Formula & Symmetry & System & Theory & Remark & Result \\
\hline
MgSr₂Zn & P4/mmm & - & hybrid DFT (HSE06) & - & DOS near E_F (about ±0.2 eV) 0.698 states/eV per atom; average Fermi velocity 5.200 10⁵ m/s; G_VRH 12.18 GPa; Hill-averaged Young's modulus 30.80 GPa; elastic tensor component C11 32.46 GPa; elastic tensor component C12 16.01 GPa \\
LaFeGa₅ & P4/mmm & - & WC & not the ground state; doubtful & DOS near E_F (about ±0.2 eV) 0.497 states/eV per atom \\
Sc₂VAlN & P4/mmm & - & v2-sregTM & - & DOS near E_F (about ±0.2 eV) 0.605 states/eV per atom; spin polarization P close to the Fermi level -12.92 %; largest atomic spin magnetic moment 1.018 Bohr magnetons \\
LaAg₅ & P6/mmm & - & DFT (LDA) & - & DOS near E_F (about ±0.2 eV) 0.601 states/eV per atom \\
WPtAgAl & F4̄3m & - & DFT-PBEsol & - & DOS near E_F (about ±0.2 eV) 1.226 states/eV per atom; average Fermi velocity 1.878 10⁵ m/s; G_VRH 49.04 GPa; Hill-averaged Young's modulus 136.3 GPa; elastic tensor component C11 236.7 GPa; elastic tensor component C12 190.0 GPa \\
CaSc₂Rh₃ & P4/mmm & - & HSE12s & - & DOS near E_F (about ±0.2 eV) 0.295 states/eV per atom; G_VRH 55.18 GPa; Hill-averaged Young's modulus 142.5 GPa; elastic tensor component C11 220.5 GPa; elastic tensor component C12 73.46 GPa; elastic tensor component C13 61.17 GPa \\
TiPt₃ & I4/mmm & - & DFT-PBEsol & - & DOS near E_F (about ±0.2 eV) 0.614 states/eV per atom; average Fermi velocity 3.276 10⁵ m/s \\
Lu₂ScInO & P4/mmm & at the lattice parameters of Y₂ScInO & hybrid DFT (HSE06) & - & DOS near E_F (about ±0.2 eV) 0.670 states/eV per atom \\
Ti₅Pd & P4/mmm & - & DFT (r2SCAN) & - & DOS near E_F (about ±0.2 eV) 1.150 states/eV per atom; G_VRH 47.70 GPa; Hill-averaged Young's modulus 127.2 GPa; elastic tensor component C11 211.9 GPa; elastic tensor component C12 56.79 GPa; elastic tensor component C13 113.7 GPa \\
TaRu3 & P63/mmc & - & DFT (LDA) & - & DOS near E_F (about ±0.2 eV) 1.226 states/eV per atom \\
ZrV₂S₃Se₃ & P3m1 & - & r²SCAN+D3(BJ) & - & DOS near E_F (about ±0.2 eV) 0.453 states/eV per atom; spin polarization P close to the Fermi level 77.69 %; largest atomic spin magnetic moment 1.315 Bohr magnetons \\
SrMg₂Cu & R3m & at the lattice parameters of SrMg₂Pt & r²SCAN+SOC & - & DOS near E_F (about ±0.2 eV) 0.627 states/eV per atom; average Fermi velocity 5.736 10⁵ m/s \\
TiTaNbAl5 & P4/mmm & - & r²SCAN-L & - & DOS near E_F (about ±0.2 eV) 0.333 states/eV per atom \\
TaAgZn₂ & P4mm & at the lattice parameters of TaCuZn₂ & DFT-PBEsol & - & DOS near E_F (about ±0.2 eV) 0.299 states/eV per atom; average Fermi velocity 7.205 10⁵ m/s; Drude ħω_p (rms average over x, y and z) 5.684 eV; ab-plane unscreened plasma frequency 6.148 eV; c-axis Drude plasma frequency 4.620 eV; directionally averaged resistivity–mean free path product 12.33 10⁻¹⁶ Ω m² \\
BaY₂Si₆ & R3̄m & - & PBEsol+SOC & doubtful & DOS near E_F (about ±0.2 eV) 0.519 states/eV per atom \\
Ni₂Al & Cmc2₁ & at 2.5 GPa & hybrid DFT (HSE06) & - & DOS near E_F (about ±0.2 eV) 0.389 states/eV per atom \\
SrNi2As2 & I4/mmm & - & DFT (r2SCAN) & - & DOS near E_F (about ±0.2 eV) 0.617 states/eV per atom \\
WAu & Cmme & - & DFT (r2SCAN) & - & DOS near E_F (about ±0.2 eV) 0.533 states/eV per atom; average Fermi velocity 5.244 10⁵ m/s \\
Mo₂RhIr & Pmmm & - & HISS & doubtful & DOS near E_F (about ±0.2 eV) 0.381 states/eV per atom \\
HfTi₂N₂ & Immm & at 5 GPa & vdW-DF3-opt2 & - & DOS near E_F (about ±0.2 eV) 0.400 states/eV per atom \\
PtPdSe₄ & C2/m & biaxially strained by +1.5% in the (100) plane, cell otherwise fixed & vdW-DF-cx & - & DOS near E_F (about ±0.2 eV) 0.355 states/eV per atom \\
NbCu₂Pt & P4/mmm & - & DFT-PBEsol & - & DOS near E_F (about ±0.2 eV) 1.228 states/eV per atom; average Fermi velocity 2.983 10⁵ m/s; G_VRH 24.35 GPa; Hill-averaged Young's modulus 70.10 GPa; elastic tensor component C11 249.6 GPa; elastic tensor component C12 226.7 GPa \\
Ba₂IrO₄ & I4/mmm & -0.5% uniaxial deformation along [110] & DFT (r2SCAN) & - & DOS near E_F (about ±0.2 eV) 0.501 states/eV per atom; energy relative to the unstrained structure 0.210 meV/atom; tension-positive uniaxial stress -0.887 GPa \\
Ti₂Ag₂InGa & P6̄m2 & - & hybrid DFT (HSE06) & - & DOS near E_F (about ±0.2 eV) 0.522 states/eV per atom \\
Ba₂SrInN & P4/mmm & - & MS-PBEl & - & DOS near E_F (about ±0.2 eV) 1.315 states/eV per atom \\
Hf₃Ru₂Pd & P4/mmm & - & hybrid DFT (HSE06) & - & DOS near E_F (about ±0.2 eV) 0.506 states/eV per atom \\
Mg₃Y₃PdSi₂ & P6̄2m & - & HSE12s & - & DOS near E_F (about ±0.2 eV) 0.274 states/eV per atom \\
LaAuZn₂Ge & I4mm & - & DFT (r2SCAN) & - & DOS near E_F (about ±0.2 eV) 0.389 states/eV per atom; Drude ħω_p (rms average over x, y and z) 4.693 eV; ab-plane unscreened plasma frequency 4.809 eV; c-axis Drude plasma frequency 4.452 eV; directionally averaged resistivity–mean free path product 15.43 10⁻¹⁶ Ω m²; bulk resistivity × MFP, basal plane 14.21 10⁻¹⁶ Ω m² \\
Si₂S₃ & R3̄m & - & SCAN+rVV10 & - & DOS near E_F (about ±0.2 eV) 0.169 states/eV per atom \\
PdNi & Pm-3m & - & hybrid DFT (HSE06) & - & DOS near E_F (about ±0.2 eV) 0.616 states/eV per atom; spin polarization P close to the Fermi level -78.46 %; largest atomic spin magnetic moment 1.160 Bohr magnetons \\
Y₆InBiO₂ & Fm3̄m & -0.5% uniaxial deformation along [110] & TASK & - & DOS near E_F (about ±0.2 eV) 0.845 states/eV per atom \\
NiAs-type TiSe & P63/mmc & +1% biaxial strain in the (11-20) plane & HISS & - & DOS near E_F (about ±0.2 eV) 0.280 states/eV per atom; avg. in-plane stress (+ = tension) 1.677 GPa \\